Relaxed structures from a DFT study of Au on Al's site at the Al core of the 90° Shockley partial in AlSb (F-43m)

They can include metastable forms and reference structures, such as a clean host or a free molecule. Learned potentials proposed many of the starting structures, and made any amorphous part.

The defect in the dipole's cell (Al287AuSb288, charge -2), relaxed in r2SCAN:
576
Lattice="21.3824 -21.4636 0.0156 23.9224 21.4636 -0.0279 0 0 17.4789" pbc="T T T"
Sb 22.247 -18.341 0.014
Al 24.747 -17.431 0.016
Sb 24.633 -14.752 0.008
Sb 17.073 -14.745 0.013
Al 19.603 -13.85 0.015
Al 27.123 -13.819 0.008
Sb 11.959 -11.169 0.024
Sb 19.565 -11.169 0.012
Sb 27.09 -11.153 0.003
Al 22.092 -10.278 0.009
Sb 22.128 -7.598 0.01
Sb 29.621 -7.617 0.001
Al 32.132 -6.756 0.021
Al 17.092 -6.688 0.002
Al 24.651 -6.698 0.006
Sb 32.19 -4.079 0.02
Sb 9.284 -4.017 0.03
Sb 17.226 -4.012 0
Sb 24.783 -4.017 0.006
Al 4.159 -3.142 0.045
Al 19.788 -3.127 0.004
Al 27.309 -3.11 -0.003
Sb 20.164 -0.465 0
Al 1.252 0.447 0.03
Sb 23.026 3.126 0
Sb 38.588 3.087 0.014
Sb 15.629 3.252 -0.003
Al 25.563 4.042 -0.001
Al 41.114 4.039 -0.007
Al 18.117 4.075 0.005
Sb 18.198 6.731 0.008
Sb 25.688 6.716 0.001
Sb 33.328 6.659 0.034
Al 20.698 7.614 0.001
Al 28.225 7.612 0.006
Al 35.875 7.589 0.003
Sb 13.212 10.247 -0.013
Sb 20.723 10.28 0.005
Sb 28.268 10.289 0.003
Al 15.715 11.115 0.027
Al 23.227 11.188 -0.003
Al 30.8 11.206 0.015
Sb 23.187 13.862 -0.009
Sb 30.781 13.882 0.006
Al 18.182 14.673 -0.01
Al 25.7 14.767 -0.005
Al 20.544 18.313 -0.019
Sb 3.789 -0.458 0.116
Al 8.627 0.39 0.134
Al 33.305 3.956 0.086
Sb 15.691 13.775 0.07
Al 34.709 -3.277 0.204
Al 15.078 0.662 0.326
Sb 35.236 -0.669 0.71
Al 12.71 0.632 1.411
Sb 37.884 -0.657 1.947
Sb 13.312 -3.885 2.024
Al 13.251 -6.585 2.117
Sb 31.34 -0.496 2.13
Al 26.469 0.47 2.112
Sb 11.932 3.156 2.063
Al 7.061 4.067 2.142
Al 9.471 7.628 2.123
Sb 18.488 -18.323 2.196
Al 21.006 -17.423 2.2
Sb 20.875 -14.748 2.196
Sb 28.363 -14.729 2.172
Al 15.758 -13.883 2.198
Al 23.389 -13.855 2.194
Sb 15.751 -11.181 2.19
Sb 23.345 -11.178 2.19
Sb 30.827 -11.181 2.168
Al 33.345 -10.362 2.183
Al 18.292 -10.276 2.198
Al 25.853 -10.276 2.192
Al 10.698 -10.203 2.211
Sb 33.336 -7.713 2.187
Sb 18.333 -7.587 2.204
Sb 25.882 -7.602 2.189
Sb 10.701 -7.5 2.194
Al 20.875 -6.7 2.196
Al 28.394 -6.721 2.183
Sb 5.496 -3.966 2.183
Sb 21.013 -4.019 2.202
Sb 28.495 -4.042 2.181
Al 38.258 -3.298 2.189
Al 31.005 -3.173 2.2
Au 8.043 -3.082 2.234
Al 15.947 -3.076 2.163
Al 23.554 -3.11 2.186
Sb 23.909 -0.442 2.17
Al 19.032 0.437 2.22
Al 42.802 0.473 2.156
Sb 4.589 3.132 2.186
Sb 19.291 3.113 2.191
Sb 26.837 3.134 2.172
Al 37.187 3.899 2.196
Al 21.798 4.024 2.189
Al 29.416 4.01 2.181
Al 14.373 4.136 2.154
Sb 37.136 6.617 2.179
Sb 21.921 6.697 2.187
Sb 29.507 6.698 2.184
Sb 14.447 6.783 2.187
Al 16.958 7.601 2.194
Al 24.433 7.612 2.187
Al 32.063 7.584 2.228
Sb 16.971 10.259 2.208
Sb 24.476 10.286 2.184
Sb 32.095 10.288 2.198
Al 19.467 11.158 2.19
Al 26.995 11.198 2.184
Sb 19.428 13.827 2.189
Sb 26.979 13.869 2.176
Al 21.922 14.741 2.178
Al 29.491 14.85 2.177
Sb 21.796 17.415 2.167
Al 24.289 18.325 2.163
Sb 23.934 21.002 2.174
Al 35.83 -6.86 2.296
Sb 16.542 -0.455 2.26
Al 5.145 0.483 2.264
Sb 34.537 3.039 2.319
Sb 35.795 -4.209 2.414
Sb 7.672 -0.404 2.457
Al 33.795 0.456 2.641
Sb 12.77 -0.423 3.947
Al 38.919 0.455 4.239
Sb 14.506 -7.515 4.338
Al 4.151 -3.151 4.326
Al 12.145 -3.03 4.294
Sb 27.593 -0.45 4.334
Sb 41.5 -0.461 4.282
Al 30.1 0.465 4.265
Sb 15.549 3.105 4.318
Al 41.11 4.03 4.345
Al 10.735 4.117 4.272
Sb 10.722 6.776 4.296
Sb 30.857 13.969 4.342
Al 20.547 18.333 4.346
Sb 22.255 -18.337 4.385
Al 24.755 -17.426 4.389
Sb 17.071 -14.755 4.376
Sb 24.627 -14.755 4.383
Al 19.603 -13.859 4.379
Al 27.13 -13.867 4.372
Sb 11.961 -11.18 4.385
Sb 19.568 -11.179 4.376
Sb 27.077 -11.197 4.372
Al 22.094 -10.286 4.375
Al 29.581 -10.328 4.359
Al 14.487 -10.222 4.365
Sb 29.575 -7.672 4.367
Sb 22.133 -7.607 4.373
Al 32.094 -6.891 4.372
Al 17.067 -6.655 4.386
Al 24.651 -6.7 4.371
Al 9.478 -6.47 4.396
Sb 32.091 -4.254 4.362
Sb 39.48 -4.102 4.403
Sb 17.171 -3.967 4.395
Sb 24.78 -4.024 4.366
Sb 9.52 -3.779 4.376
Al 19.756 -3.107 4.382
Al 27.3 -3.123 4.362
Sb 3.78 -0.467 4.365
Al 15.258 0.415 4.416
Al 1.268 0.455 4.359
Al 22.704 0.459 4.392
Sb 23.043 3.127 4.37
Sb 30.666 3.099 4.392
Sb 38.566 3.114 4.362
Sb 8.238 3.283 4.372
Al 18.047 4.003 4.367
Al 25.579 4.041 4.36
Sb 33.324 6.648 4.438
Sb 18.166 6.678 4.377
Sb 25.707 6.722 4.364
Al 13.213 7.641 4.367
Al 20.671 7.582 4.37
Al 28.243 7.632 4.364
Al 35.875 7.575 4.372
Sb 13.208 10.29 4.373
Sb 20.709 10.254 4.37
Sb 28.3 10.32 4.36
Al 15.726 11.107 4.401
Al 23.213 11.173 4.368
Al 30.836 11.268 4.368
Sb 15.711 13.756 4.442
Sb 23.178 13.847 4.364
Al 18.184 14.693 4.384
Al 25.689 14.756 4.351
Sb 25.551 17.428 4.357
Sb 20.151 -0.445 4.455
Al 33.292 3.943 4.504
Al 34.515 -3.303 4.591
Al 8.791 0.68 4.663
Sb 34.02 -0.683 5.118
Al 11.15 0.648 5.763
Sb 31.36 -0.663 6.318
Sb 11.909 3.158 6.436
Sb 15.773 -11.151 6.545
Sb 30.83 -11.184 6.544
Sb 5.491 -4.008 6.523
Al 30.958 -3.292 6.534
Al 8.037 -3.076 6.515
Sb 37.904 -0.508 6.473
Al 26.455 0.486 6.541
Al 42.785 0.459 6.473
Al 14.397 4.031 6.513
Al 21.79 4.016 6.55
Sb 14.434 6.702 6.533
Al 9.48 7.618 6.497
Al 24.438 7.607 6.548
Sb 24.483 10.285 6.549
Al 27.007 11.192 6.544
Sb 26.978 13.869 6.535
Al 21.922 14.746 6.545
Al 29.508 14.783 6.521
Sb 21.795 17.424 6.538
Al 24.289 18.334 6.534
Sb 23.957 21.014 6.513
Sb 18.465 -18.334 6.562
Al 20.989 -17.437 6.567
Sb 20.864 -14.758 6.568
Sb 28.358 -14.71 6.58
Al 23.38 -13.864 6.569
Al 15.801 -13.839 6.561
Sb 23.333 -11.187 6.565
Al 18.311 -10.268 6.559
Al 25.843 -10.291 6.555
Al 33.338 -10.333 6.574
Al 10.706 -10.23 6.577
Sb 33.332 -7.681 6.583
Sb 18.352 -7.588 6.552
Sb 25.863 -7.62 6.558
Sb 10.715 -7.531 6.564
Al 35.838 -6.85 6.636
Al 28.375 -6.757 6.555
Al 20.89 -6.701 6.557
Al 13.259 -6.595 6.551
Sb 28.446 -4.091 6.554
Sb 21.028 -4.026 6.552
Sb 13.345 -3.891 6.551
Al 38.219 -3.19 6.564
Al 23.567 -3.115 6.554
Al 15.939 -3.043 6.616
Sb 23.934 -0.451 6.565
Al 4.901 0.433 6.591
Al 18.825 0.45 6.625
Sb 4.602 3.119 6.558
Sb 19.27 3.109 6.557
Sb 26.82 3.148 6.554
Al 29.382 4.041 6.551
Al 37.281 4.019 6.58
Al 7.067 4.092 6.581
Sb 21.921 6.695 6.553
Sb 29.495 6.721 6.557
Sb 37.195 6.703 6.555
Al 16.937 7.574 6.562
Al 32.046 7.612 6.593
Sb 16.964 10.238 6.583
Sb 32.088 10.307 6.559
Al 19.465 11.134 6.556
Sb 19.438 13.8 6.554
Sb 35.804 -4.198 6.709
Sb 7.389 -0.452 6.651
Sb 34.741 3.089 6.694
Sb 16.222 -0.367 6.774
Al 35.47 0.501 7.005
Sb 11.147 -0.434 8.288
Al 11.796 -3.036 8.618
Al 39.15 0.442 8.613
Al 30.349 0.461 8.613
Al 10.746 4.093 8.632
Sb 19.567 -11.17 8.75
Sb 27.088 -11.151 8.746
Al 14.503 -10.26 8.737
Al 22.093 -10.278 8.75
Al 29.602 -10.287 8.728
Sb 14.548 -7.57 8.709
Sb 22.13 -7.598 8.749
Sb 29.62 -7.617 8.741
Al 9.386 -6.663 8.749
Al 17.1 -6.691 8.744
Al 24.652 -6.698 8.745
Sb 39.47 -4.129 8.724
Sb 17.245 -4.016 8.745
Sb 24.785 -4.017 8.743
Al 4.2 -3.125 8.728
Al 19.802 -3.126 8.746
Al 27.31 -3.11 8.735
Sb 20.168 -0.463 8.739
Sb 41.654 -0.47 8.691
Sb 27.758 -0.449 8.665
Al 22.691 0.463 8.726
Sb 8.302 3.115 8.729
Sb 23.028 3.129 8.739
Sb 30.696 3.118 8.71
Sb 15.632 3.258 8.734
Al 25.564 4.044 8.738
Al 41.115 4.038 8.732
Al 18.122 4.078 8.744
Sb 18.202 6.735 8.748
Sb 25.69 6.719 8.74
Sb 10.71 6.75 8.68
Al 13.216 7.594 8.717
Al 20.701 7.617 8.74
Al 28.227 7.613 8.745
Al 35.877 7.579 8.743
Sb 13.211 10.248 8.726
Sb 20.728 10.284 8.745
Sb 28.27 10.292 8.738
Al 23.233 11.192 8.734
Al 30.805 11.193 8.749
Sb 23.194 13.866 8.731
Sb 30.777 13.874 8.727
Al 18.182 14.672 8.73
Al 25.709 14.767 8.723
Sb 25.594 17.442 8.714
Al 20.542 18.312 8.724
Sb 22.25 -18.342 8.754
Al 24.753 -17.442 8.755
Sb 24.635 -14.761 8.752
Sb 17.074 -14.746 8.751
Al 19.604 -13.851 8.754
Al 27.121 -13.816 8.75
Sb 11.965 -11.18 8.763
Al 32.131 -6.756 8.761
Sb 32.189 -4.079 8.758
Sb 9.278 -3.988 8.758
Sb 3.791 -0.456 8.831
Al 1.242 0.446 8.766
Al 8.652 0.418 8.803
Sb 38.589 3.085 8.752
Al 33.304 3.954 8.825
Sb 33.328 6.657 8.771
Al 15.715 11.115 8.767
Sb 15.69 13.775 8.81
Al 34.708 -3.277 8.943
Al 15.09 0.667 9.062
Sb 35.236 -0.668 9.451
Al 12.722 0.649 10.144
Sb 37.882 -0.659 10.681
Sb 13.329 -3.89 10.758
Sb 11.937 3.165 10.799
Sb 18.49 -18.324 10.935
Al 21.007 -17.424 10.94
Sb 20.875 -14.749 10.936
Sb 28.363 -14.729 10.915
Al 15.759 -13.889 10.937
Al 23.39 -13.859 10.935
Sb 15.757 -11.188 10.928
Sb 23.345 -11.181 10.93
Sb 30.826 -11.184 10.909
Al 33.344 -10.364 10.923
Al 18.296 -10.28 10.937
Al 25.852 -10.273 10.933
Al 10.703 -10.228 10.948
Sb 33.334 -7.715 10.927
Sb 18.341 -7.592 10.942
Sb 25.881 -7.6 10.929
Sb 10.715 -7.52 10.934
Al 20.881 -6.7 10.935
Al 28.394 -6.721 10.923
Al 13.268 -6.595 10.856
Sb 5.498 -3.989 10.941
Sb 21.025 -4.02 10.942
Sb 28.494 -4.042 10.92
Al 38.251 -3.3 10.927
Al 31.004 -3.173 10.939
Al 15.971 -3.072 10.902
Al 23.562 -3.109 10.926
Sb 31.338 -0.497 10.869
Sb 23.911 -0.441 10.91
Al 26.469 0.471 10.852
Al 42.799 0.472 10.896
Sb 4.607 3.109 10.926
Sb 19.294 3.117 10.93
Sb 26.837 3.135 10.912
Al 37.187 3.892 10.933
Al 21.802 4.029 10.929
Al 29.416 4.008 10.92
Al 7.07 4.067 10.889
Al 14.38 4.141 10.893
Sb 37.139 6.606 10.916
Sb 21.927 6.704 10.927
Sb 29.507 6.696 10.923
Sb 14.448 6.786 10.926
Al 9.473 7.625 10.864
Al 16.96 7.603 10.933
Al 24.44 7.62 10.926
Sb 16.973 10.26 10.947
Sb 24.486 10.297 10.924
Sb 32.095 10.28 10.936
Al 19.469 11.16 10.929
Al 27.01 11.204 10.923
Sb 19.43 13.828 10.928
Sb 26.986 13.883 10.916
Al 21.924 14.742 10.917
Al 29.518 14.794 10.92
Sb 21.805 17.415 10.905
Al 24.301 18.326 10.899
Sb 23.935 20.999 10.913
Al 35.828 -6.862 11.035
Al 8.037 -3.051 10.981
Sb 16.547 -0.45 10.999
Al 5.11 0.447 10.997
Al 19.039 0.441 10.96
Al 32.064 7.575 10.966
Sb 34.536 3.037 11.058
Sb 35.789 -4.21 11.154
Sb 7.711 -0.374 11.163
Al 33.793 0.455 11.38
Sb 12.761 -0.408 12.683
Al 12.167 -3.014 13.005
Sb 41.495 -0.462 13.02
Al 30.099 0.464 13.004
Al 38.913 0.454 12.978
Al 10.734 4.102 13.013
Sb 10.717 6.764 13.037
Sb 22.258 -18.338 13.124
Al 24.763 -17.442 13.132
Sb 17.071 -14.757 13.117
Sb 24.63 -14.767 13.12
Al 19.602 -13.861 13.119
Al 27.128 -13.867 13.114
Sb 11.97 -11.198 13.118
Sb 19.569 -11.181 13.116
Sb 27.075 -11.198 13.111
Al 22.094 -10.286 13.114
Al 29.58 -10.33 13.099
Al 14.493 -10.23 13.102
Sb 29.574 -7.674 13.107
Sb 22.134 -7.607 13.114
Sb 14.517 -7.522 13.075
Al 32.093 -6.892 13.112
Al 17.077 -6.658 13.122
Al 24.651 -6.699 13.112
Al 9.467 -6.538 13.127
Sb 32.088 -4.255 13.101
Sb 39.475 -4.103 13.138
Sb 17.184 -3.97 13.131
Sb 24.782 -4.024 13.108
Sb 9.488 -3.81 13.127
Al 4.163 -3.14 13.13
Al 19.766 -3.106 13.12
Al 27.301 -3.123 13.103
Sb 3.784 -0.465 13.124
Sb 27.593 -0.45 13.074
Al 1.261 0.454 13.1
Al 22.706 0.459 13.132
Sb 15.548 3.105 13.058
Sb 23.042 3.127 13.11
Sb 30.665 3.098 13.131
Sb 38.565 3.113 13.102
Sb 8.239 3.247 13.108
Al 18.048 4.002 13.107
Al 25.579 4.04 13.1
Al 41.11 4.028 13.085
Sb 18.167 6.678 13.116
Sb 25.705 6.721 13.104
Al 13.21 7.634 13.107
Al 20.672 7.582 13.11
Al 28.242 7.626 13.105
Al 35.879 7.56 13.107
Sb 13.205 10.285 13.113
Sb 20.712 10.255 13.109
Sb 28.296 10.315 13.105
Al 15.724 11.104 13.14
Al 23.216 11.174 13.109
Al 30.836 11.238 13.115
Sb 23.18 13.849 13.103
Sb 30.845 13.94 13.104
Al 18.182 14.691 13.122
Al 25.693 14.752 13.102
Sb 25.567 17.426 13.089
Al 20.541 18.332 13.079
Sb 20.152 -0.444 13.196
Al 15.261 0.415 13.156
Al 33.292 3.94 13.244
Sb 33.324 6.644 13.179
Sb 15.709 13.754 13.181
Al 34.512 -3.304 13.332
Al 8.812 0.65 13.464
Sb 34.015 -0.683 13.859
Al 11.172 0.632 14.552
Sb 31.358 -0.664 15.058
Sb 37.902 -0.508 15.215
Al 42.783 0.459 15.21
Sb 11.906 3.155 15.182
Al 9.479 7.613 15.239
Sb 18.464 -18.335 15.301
Al 20.989 -17.437 15.308
Sb 20.863 -14.759 15.307
Sb 28.359 -14.718 15.314
Al 23.379 -13.865 15.304
Al 15.801 -13.839 15.301
Sb 15.773 -11.152 15.286
Sb 23.333 -11.188 15.302
Sb 30.83 -11.187 15.283
Al 18.311 -10.268 15.298
Al 25.842 -10.291 15.295
Al 33.338 -10.335 15.314
Al 10.709 -10.245 15.298
Sb 33.331 -7.682 15.322
Sb 10.726 -7.55 15.291
Sb 18.352 -7.588 15.294
Sb 25.863 -7.62 15.298
Al 28.375 -6.758 15.295
Al 20.89 -6.702 15.297
Al 13.263 -6.596 15.278
Sb 28.445 -4.092 15.296
Sb 5.474 -4.019 15.31
Sb 21.027 -4.026 15.293
Sb 13.334 -3.89 15.273
Al 30.957 -3.294 15.275
Al 38.218 -3.19 15.303
Al 8.021 -3.101 15.334
Al 23.567 -3.115 15.295
Al 15.932 -3.044 15.335
Sb 23.934 -0.451 15.305
Al 26.455 0.485 15.281
Sb 4.604 3.115 15.305
Sb 19.267 3.107 15.297
Sb 26.819 3.147 15.294
Al 14.395 4.027 15.256
Al 21.788 4.014 15.29
Al 29.381 4.04 15.291
Al 37.281 4.019 15.321
Al 7.072 4.081 15.323
Sb 14.432 6.699 15.274
Sb 21.919 6.693 15.293
Sb 29.494 6.719 15.298
Sb 37.194 6.702 15.297
Al 16.936 7.572 15.301
Al 24.436 7.605 15.289
Al 32.045 7.608 15.335
Sb 16.963 10.236 15.322
Sb 24.48 10.282 15.291
Sb 32.088 10.301 15.308
Al 19.464 11.133 15.295
Al 27.004 11.188 15.291
Sb 19.437 13.799 15.292
Sb 26.973 13.864 15.285
Al 21.92 14.745 15.286
Al 29.502 14.774 15.292
Sb 21.789 17.423 15.265
Al 24.281 18.334 15.267
Sb 23.956 21.015 15.255
Al 35.837 -6.851 15.375
Sb 35.803 -4.199 15.448
Sb 7.385 -0.471 15.424
Al 4.901 0.428 15.363
Al 18.822 0.448 15.364
Sb 34.74 3.089 15.434
Sb 16.217 -0.369 15.514
Al 35.466 0.5 15.746
Sb 11.122 -0.461 17.055
Al 11.761 -3.075 17.344
Sb 14.54 -7.564 17.449
Sb 41.654 -0.468 17.429
Sb 27.759 -0.449 17.405
Al 39.149 0.443 17.355
Al 30.351 0.462 17.355
Sb 30.697 3.119 17.45
Al 10.734 4.088 17.378
Sb 10.711 6.747 17.421
Sb 25.557 17.44 17.444
Al 14.498 -10.254 17.475
Al 29.602 -10.287 17.467
Al 9.394 -6.648 17.459
Sb 39.471 -4.128 17.461
Al 22.687 0.461 17.465
Sb 8.297 3.103 17.466
Al 13.215 7.593 17.457
